{"formula": "Sc2In2GaN5", "sg": "Immm, No. 71", "xc": "DFT-HSE06", "theoretical largest spacing between adjacent energy levels near the Fermi level [eV]": 1.994, "theoretical energy gap between occupied and unoccupied states [eV]": 1.994}